Simulation summary

Hf2Zr2VS10 (space group P3m1, #156), Br at the S position (site 2 of 10), substituted fraction x = 1/30; r2SCAN+D3(BJ); energy of substitution: 0.05 eV
MgCdHg2Te4 (space group R3m, #160), Al at the Cd position, substituted fraction x = 1/4; MS1 (remark: doubtful: it includes the strain energy of another functional's geometry); energy of substitution: 0.51 eV
CaLa4Se5 (space group I4/m), Cl substituting for Se (next to 1 Ca and 5 La), 1 in 15; N12 (remark: doubtful: it includes the strain energy of another functional's geometry); energy of substitution: 0.68 eV
La4Ni3Sb8 (space group Fmm2), Ga substituting for Sb (site 3 of 3), 1 in 16; optB88-vdW (remark: doubtful: it includes the strain energy of another functional's geometry); energy of substitution: 0.45 eV
Ti2Ge (space group P4/nmm, #129), Zr at the Ti position (5-fold site), substituted fraction x = 1/16; AM05 (remark: doubtful: it includes the strain energy of another functional's geometry); energy of substitution: -0.32 eV
Ti7CuAl6 (space group P2/m, #10), Mg at the Ti position (site 2 of 4), substituted fraction x = 1/14; r2SCAN+SOC (remark: doubtful: it includes the strain energy of another functional's geometry); energy of substitution: 0.94 eV
ordered Sn0.1875Ge0.8125 (space group Cm, #8), Sb at the Sn position (site 1 of 3), substituted fraction x = 1/6; DFT-PBEsol (remark: doubtful); energy of substitution: 0.16 eV
ordered Ga0.8Al0.2N (space group Imm2, #44), O at the N position (next to 4 Ga), substituted fraction x = 1/25; TM (remark: doubtful: it includes the strain energy of another functional's geometry); energy of substitution: -0.84 eV